First-principles data

formula; system; method; remark; result
amorphous oxide with a metal composition of In:Ga:Zn = 3:1:1; O atom (neighbours In at 2.05 Å (which has 6 O), In at 2.07 Å (5 O), In at 2.09 Å (6 O)), defect-free quenched configuration #2, spectral broadening 1 eV, measured ZnO peak used as the energy calibration standard; r2SCAN with half a core hole; "not checked against measurements; a learned potential made the glass"; "O K-edge absorption intensity at the top of peak 1 of 4 (as a cross section) 1.04 Mb; absolute height of the 2nd of 4 peaks in the oxygen K-edge absorption spectrum 0.72 Mb; σ_peak (O K-edge XAS, peak 3 of 4) 0.93 Mb; σ_peak (O K-edge, peak 4 of 4) 0.50 Mb"
amorphous oxide with a metal composition of In:Ga:Zn = 3:1:2; O atom (neighbours In at 2.16 Å (which has 5 O), In at 2.16 Å (5 O), Ga at 2.17 Å (5 O), In at 2.24 Å (6 O)), defect-free quenched configuration #4, spectral broadening 1 eV, measured ZnO peak used as the energy calibration standard; LAK with a full core hole on r2SCAN geometries; "not checked against measurements; a learned potential made the glass"; "O K-edge absorption intensity at the top of peak 1 of 3 (as a cross section) 0.71 Mb; absolute height of the 2nd of 3 peaks in the oxygen K-edge absorption spectrum 0.53 Mb; σ_peak (O K-edge XAS, peak 3 of 3) 1.00 Mb"
InGaZnO4 with an amorphous structure; O atom (neighbours Ga at 1.84 Å (which has 4 O), Ga at 1.95 Å (5 O), In at 2.12 Å (6 O)), quenched configuration 7, free of defects, after an energy-lowering rearrangement, broadening width 1 eV, measured ZnO peak used as the energy calibration standard; LAK with a full core hole on r2SCAN geometries; "not checked against measurements; a learned potential made the glass"; "O K-edge absorption intensity at the top of peak 1 of 3 (as a cross section) 0.96 Mb; absolute height of the 2nd of 3 peaks in the oxygen K-edge absorption spectrum 0.76 Mb; σ_peak (O K-edge XAS, peak 3 of 3) 0.66 Mb"
amorphous oxide with a metal composition of In:Ga:Zn = 1:1:4; O atom (neighbours Ga at 1.84 Å (which has 4 O), Zn at 1.92 Å (5 O), Zn at 1.95 Å (4 O)), defect-free quenched configuration #3, spectral broadening 1 eV, measured ZnO peak used as the energy calibration standard; LAK with a full core hole on r2SCAN geometries; "not checked against measurements; a learned potential made the glass"; "O K-edge absorption intensity at the top of peak 1 of 3 (as a cross section) 0.90 Mb; absolute height of the 2nd of 3 peaks in the oxygen K-edge absorption spectrum 0.81 Mb; σ_peak (O K-edge XAS, peak 3 of 3) 0.43 Mb"
amorphous oxide with a metal composition of In:Ga:Zn = 2:1:2; "O atom (neighbours Zn at 1.90 Å (which has 4 O), Zn at 2.05 Å (4 O), In at 2.14 Å (6 O); 2.98 Å from the defect) at an O vacancy (charge +2; the missing O was bonded to 1 In, 1 Ga and 1 Zn; nearest metals Zn at 2.3 Å, Ga at 2.7 Å, In at 3.0 Å, In at 3.1 Å and Ga at 3.4 Å), 1 eV line broadening, absolute energy scale set by the measured peak of ZnO"; r2SCAN with half a core hole; "not checked against measurements; a learned potential made the glass"; "O K-edge absorption intensity at the top of peak 1 of 3 (as a cross section) 1.08 Mb; absolute height of the 2nd of 3 peaks in the oxygen K-edge absorption spectrum 0.98 Mb; σ_peak (O K-edge XAS, peak 3 of 3) 0.50 Mb"
amorphous oxide with a metal composition of In:Ga:Zn = 1:1:2; "O atom (of a hydroxyl; neighbours Ga at 1.95 Å (which has 4 O), Zn at 2.01 Å (4 O), In at 2.35 Å (5 O); H at 0.981 Å; 0.98 Å from the defect) at interstitial H (charge +1; as a hydroxyl; nearest metals Ga at 2.5 Å, Zn at 2.6 Å, Zn at 2.6 Å, Ga at 2.7 Å and In at 2.7 Å), 1 eV line broadening, absolute energy scale set by the measured peak of ZnO"; r2SCAN with half a core hole; "not checked against measurements; a learned potential made the glass"; "O K-edge absorption intensity at the top of peak 1 of 2 (as a cross section) 0.78 Mb; absolute height of the 2nd of 2 peaks in the oxygen K-edge absorption spectrum 1.85 Mb"
amorphous In-Ga oxide (In:Ga = 3:1); "O atom (of a hydroxyl; neighbours In at 2.13 Å (which has 6 O), In at 2.27 Å (6 O), In at 2.30 Å (6 O); H at 1.003 Å; 1.0 Å from the defect) at interstitial H (charge +1; as a hydroxyl; nearest metals In at 2.5 Å, In at 2.7 Å, In at 2.7 Å, In at 2.9 Å and In at 3.0 Å), 1 eV broadening, energy scale calibrated to ZnO's measured peak"; r2SCAN with a full core hole; "not checked against measurements; a learned potential made the glass; includes a lasting rearrangement of the glass"; "O K-edge absorption intensity at the top of peak 1 of 2 (as a cross section) 0.94 Mb; absolute height of the 2nd of 2 peaks in the oxygen K-edge absorption spectrum 1.52 Mb"
In-Ga-O in the amorphous phase (In:Ga at. ratio 1:1); "O atom (of a hydroxyl; neighbours In at 2.18 Å (which has 6 O), In at 2.22 Å (6 O), In at 2.38 Å (7 O); H at 0.980 Å; 0.98 Å from the defect) at interstitial H (charge +1; as a hydroxyl; nearest metals In at 2.6 Å, In at 2.7 Å, In at 2.7 Å, In at 3.0 Å and Ga at 3.0 Å), 1 eV line broadening, absolute energy scale set by the measured peak of ZnO"; r2SCAN with half a core hole; "not checked against measurements; a learned potential made the glass; includes a lasting rearrangement of the glass"; "O K-edge absorption intensity at the top of peak 1 of 2 (as a cross section) 0.91 Mb; absolute height of the 2nd of 2 peaks in the oxygen K-edge absorption spectrum 1.67 Mb"
amorphous In-Ga-Zn oxide (In:Ga:Zn = 1:2:1); "O atom (of a hydroxyl; neighbours Ga at 1.87 Å (which has 4 O), In at 2.21 Å (6 O), Zn at 2.30 Å (5 O); H at 0.977 Å; 0.98 Å from the defect) at interstitial H (charge +1; as a hydroxyl; nearest metals Ga at 2.4 Å, Zn at 2.7 Å, In at 2.7 Å, Ga at 2.8 Å and In at 3.0 Å), 1 eV broadening, energy scale calibrated to ZnO's measured peak"; LAK with a full core hole on r2SCAN geometries; "not checked against measurements; a learned potential made the glass"; "O K-edge absorption intensity at the top of peak 1 of 2 (as a cross section) 1.60 Mb; absolute height of the 2nd of 2 peaks in the oxygen K-edge absorption spectrum 0.66 Mb"
In-Zn-O in the amorphous phase (In:Zn at. ratio 1:3); "O atom (neighbours Zn at 1.88 Å (which has 4 O), Zn at 2.02 Å (5 O), Zn at 2.06 Å (4 O), In at 2.32 Å (4 O); 3.4 Å from the defect) at an O vacancy (charge 0; the missing O was bonded to 1 In and 3 Zn; nearest metals Zn at 1.7 Å, In at 1.9 Å, Zn at 1.9 Å, Zn at 2.2 Å and Zn at 3.0 Å), 1 eV line broadening, absolute energy scale set by the measured peak of ZnO"; r2SCAN with a full core hole; "not checked against measurements; a learned potential made the glass; it may ionize in a larger cell"; "O K-edge absorption intensity at the top of peak 1 of 4 (as a cross section) 0.79 Mb; absolute height of the 2nd of 4 peaks in the oxygen K-edge absorption spectrum 0.81 Mb; σ_peak (O K-edge XAS, peak 3 of 4) 0.63 Mb; σ_peak (O K-edge, peak 4 of 4) 0.62 Mb"
amorphous oxide with a metal composition of In:Ga:Zn = 2:1:1; mean spectrum of 8 random O atoms, defect-free quenched configuration #1, spectral broadening 1 eV, measured ZnO peak used as the energy calibration standard; r2SCAN with a full core hole; "not checked against measurements; a learned potential made the glass"; "O K-edge absorption intensity at the top of peak 1 of 2 (as a cross section) 0.89 Mb; absolute height of the 2nd of 2 peaks in the oxygen K-edge absorption spectrum 0.76 Mb"
amorphous oxide with a metal composition of In:Ga:Zn = 5:1:3; O atom (neighbours Ga at 1.93 Å (which has 5 O), Zn at 2.04 Å (4 O), Zn at 2.08 Å (5 O), In at 2.21 Å (6 O)), defect-free quenched configuration #3, spectral broadening 1 eV, measured ZnO peak used as the energy calibration standard; r2SCAN with half a core hole; "not checked against measurements; a learned potential made the glass"; "O K-edge absorption intensity at the top of peak 1 of 3 (as a cross section) 1.12 Mb; absolute height of the 2nd of 3 peaks in the oxygen K-edge absorption spectrum 0.77 Mb; σ_peak (O K-edge XAS, peak 3 of 3) 0.96 Mb"
amorphous oxide with a metal composition of In:Ga:Zn = 2:2:1; O atom (neighbours Zn at 1.91 Å (which has 4 O), Zn at 1.98 Å (3 O), In at 2.11 Å (6 O)), defect-free quenched configuration #3, spectral broadening 1 eV, measured ZnO peak used as the energy calibration standard; r2SCAN with a full core hole; "not checked against measurements; a learned potential made the glass"; "O K-edge absorption intensity at the top of peak 1 of 3 (as a cross section) 0.88 Mb; absolute height of the 2nd of 3 peaks in the oxygen K-edge absorption spectrum 0.74 Mb; σ_peak (O K-edge XAS, peak 3 of 3) 0.35 Mb"
amorphous oxide with a metal composition of In:Ga:Zn = 1:3:2; "O atom (of a hydroxyl; neighbours Zn at 2.00 Å (which has 4 O), Zn at 2.06 Å (4 O), In at 2.26 Å (5 O); H at 1.000 Å; 1.0 Å from the defect) at interstitial H (charge +1; as a hydroxyl; nearest metals Zn at 2.5 Å, In at 2.5 Å, Ga at 2.5 Å, Zn at 2.6 Å and In at 2.7 Å), 1 eV line broadening, absolute energy scale set by the measured peak of ZnO"; r2SCAN with a full core hole; "not checked against measurements; a learned potential made the glass"; "O K-edge absorption intensity at the top of peak 1 of 3 (as a cross section) 0.71 Mb; absolute height of the 2nd of 3 peaks in the oxygen K-edge absorption spectrum 0.80 Mb; σ_peak (O K-edge XAS, peak 3 of 3) 1.41 Mb"
amorphous oxide with a metal composition of In:Ga:Zn = 1:3:6; O atom (neighbours Ga at 1.87 Å (which has 4 O), Ga at 1.91 Å (4 O), Ga at 1.91 Å (4 O)), defect-free quenched configuration #3, spectral broadening 1 eV, measured ZnO peak used as the energy calibration standard; r2SCAN with a full core hole; "not checked against measurements; a learned potential made the glass"; "O K-edge absorption intensity at the top of peak 1 of 3 (as a cross section) 1.39 Mb; absolute height of the 2nd of 3 peaks in the oxygen K-edge absorption spectrum 1.05 Mb; σ_peak (O K-edge XAS, peak 3 of 3) 0.45 Mb"
In2O3 with an amorphous structure; O atom (neighbours In at 2.13 Å (which has 5 O), In at 2.15 Å (6 O), In at 2.23 Å (6 O), In at 2.35 Å (6 O)), defect-free quenched configuration #1, spectral broadening 1 eV, measured ZnO peak used as the energy calibration standard; r2SCAN with a full core hole; "not checked against measurements; a learned potential made the glass"; "O K-edge absorption intensity at the top of peak 1 of 2 (as a cross section) 0.98 Mb; absolute height of the 2nd of 2 peaks in the oxygen K-edge absorption spectrum 0.90 Mb"